First-principles data

r2SCAN-D4/SMD//B3LYP-D4 gives the aqueous cleavage of the Si-O bond of Si(C3H7)(OH)2-OSiH3 (a cluster model of a low-k film or a silane's monolayer) by HF with H3O⁺ (associative mechanism, 3 additional explicit waters, preformed etchant complex at 1 mol/L) (remark: this method missed its lab check; in ωB97M-V/SMD it lies below a neighboring minimum, so is no barrier from that side) a Gibbs free energy of TS3 (Si-O bond cleavage) relative to the separated reactants at 25 °C of 53.0 kJ/mol. ωB97X-D3(BJ) gives gaseous BH2(CF3)⁺ (doublet, cation of: (trifluoromethyl)borane) a B–H distance (center to ligand) of 1.181 angstrom, a d(B–C) of 2.028 angstrom, a C–B–H valence angle of 104 deg and a H–B–H angle of 152 deg. harmonic transition-state theory on RPBE//rev-vdW-DF2 gives the reaction cyclo[CH2CH2CH2CH2CH2]* → cyclo[CH2CH2CH2CH2CH]* + H* on Al-terminated θ-CuAl2(001) a log10 of the reverse rate coefficient in s⁻¹ per surface site at 300 °C, for unit coverages of the reacting species of 3.5 and a log₁₀ of the surface reaction probability per collision from the gas phase at 300 °C of -17.1. r2SCAN+rVV10 predicts that (Zn, Ta)-codoped w-GaN with Zn on 16.7% and Ta on 8.33% of cation sites (stress-free, one Ga₃₆Zn₈Ta₄N₄₈ SQS, homogeneous ferroelectric reversal along the path through the layered-hexagonal nonpolar reference) has an average anion displacement relative to the cations of 1.277 angstrom and an average effective charge carried by an anion during switching of -2.99 e. DFT-r2SCAN predicts that an O atom (bonded to 1 In, 1 Ga and 2 Zn; 3.98 Å from the defect) at interstitial H (charge +1; as a hydroxyl; nearest metals Zn at 2.4 Å, Zn at 2.6 Å, Zn at 2.9 Å, In at 2.9 Å and In at 3.4 Å) in amorphous oxide with a metal composition of In:Ga:Zn = 1:1:2 (remark: such values missed their lab check; a learned potential made the glass; the sign means little, as η is near 1) has an electric quadrupole coupling constant C_Q of the O-17 nucleus of 3.59 MHz and a quadrupolar asymmetry of 0.96. RPBE//rev-vdW-DF2 predicts that the reaction W(N(CH3)2)2* → W(CH3NCH2)(N(CH3)2)* + H* on W(110) (remark: this method puts whole depositions too far uphill) has a reaction energy E_rxn, non-interacting separate adsorbates of -0.54 eV. rev-vdW-DF2 gives the reaction Mo((CH3)3CN)(N(CH3)2)* → Mo((CH3)3CN)* + N(CH3)2* on Si-terminated tetragonal MoSi2(112) (remark: this method missed its lab check; only an estimate, as no saddle converged) a forward activation barrier from the adsorbed reactant of 0.79 eV. RPBE on r2SCAN geometries predicts that amorphous Ru₄₆W₂₈N₂₆ with one W atom replaced by Ir (site-averaged) (remark: not checked against measurements; a learned potential made the glass; some hops end in hardly any well; only 2 sites gave a value; sites were chosen for an easy hop of the host's atom) has a jump barrier into an adjacent tungsten vacancy of 1.29 eV and a ΔE_a vs W self-diffusion, vacancy hop (barrier difference − binding) of 0.07 eV. r2SCAN+rVV10 gives (Zn, W)-codoped w-AlN with Zn on 6.25% and W on 2.08% of cation sites (stress-free, Al₄₄Zn₃WN₄₈ SQS supercell, one configuration) a mean atomic charge of Al from Bader analysis of 2.50 e, a mean atomic charge of Zn from Bader analysis of 1.10 e, a mean atomic charge of W from Bader analysis of 2.51 e and a mean atomic charge of N from Bader analysis of -2.41 e. B3LYP-D4/C-PCM with no outer waters predicts that aqueous [Zr(C2H4NO2)2(OH)2(H2O)] (capped octahedral, singlet, ligand bound by 2 amine N and 2 carboxyl O; ligand, in any protonation state: glycinate) has a smallest bond length r(Zr–O) to a ligand carboxyl group of 2.157 angstrom, a max r(Zr–O) for bound carboxyl O of 2.195 angstrom, a bond length d(Zr–N) to the amine donor of 2.393 angstrom, a shortest bond distance r(Zr–OH) of 2.017 angstrom, a longest Zr–OH bond length of 2.023 angstrom and a d(Zr–OH2) of 2.365 angstrom. DFT-HSE06 predicts that Cr on Hf's site in monoclinic HfO2 (P21/c) (charge +2, spin 1, about C1 symmetry, nucleus: O with 3 Hf at 2.15 to 2.20 Å and 1 O at 2.38 Å, 2.96 Å from the atom with the most spin) (remark: a lower, rearranged state exists) has an a_iso(¹⁷O) of -25.8 MHz, an anisotropic ¹⁷O hyperfine coupling constant b (A∥ = a + 2b) of -61.1 MHz, a nuclear quadrupole coupling constant of ¹⁷O of -12.7 MHz, a η_EFG of 0.04, a local spin population from Voronoi analysis of 0.784 electrons and an integrated s spin density inside the atomic PAW sphere of 0.012 electrons. ωB97M-V//ωB97X-D3(BJ) gives gaseous SbH2(SH) (name: dihydrido(sulfanyl)antimony) an energy of the optimised cation relative to the vertically ionised molecule of -0.63 eV. DFT-HSE06 gives interstitial O in amorphous InGaZnO4 of low density (5.53 g/cm³) (at a site where it rests at charge 0 as a peroxide ion, with O bonded to Zn at 1.96 Å, In at 2.13 Å, and O bonded to In at 2.18 Å, In at 2.24 Å, In at 2.33 Å) (remark: a learned potential made the glass; not checked against measurements, and a related check on crystals missed; a single hole may be bound too weakly; one site in one model; includes a lasting rearrangement of the glass) an effective correlation energy U_eff of -1.48 eV. PBEsol ΔSCF on r2SCAN+rVV10 geometries predicts that a Si atom (in Br2Si; bonded to 2 Br, and to O and Ru of the surface) of reacted SiBr4 (split into Br2Si (on O and Ru) and 2 × Br (on Ru)) on Ru(0001) with one hcp-bound O atom per four top-layer Ru atoms (2×2 periodicity) (areal coverage of 0.99 per square nanometer) (remark: its lab check passed, but had no case like this; other products may be lower) has an E_B(Si 2p3/2) (E_F = 0, calibrated to one experimental line) of 100.48 eV. HSE06 ΔSCF on r2SCAN+rVV10 geometries gives a surface Al atom (bonded to 5 O; 0.9 Å below the surface's top heavy atom) of bare a-Al₂O₃ (remark: one small patch, and a learned potential made the glass) an Al 2p3/2 binding energy shift relative to the substrate peak of -0.22 eV. PBEsol on HSE06 geometries gives Y on Si's site in beta-Si3N4 (P63/m) (charge +1, spin 1, about Cs symmetry, nucleus: Si with 4 N at 1.70 to 1.78 Å, 1.78 Å from the atom with the most spin) a local spin population from Voronoi analysis of 0.004 electrons.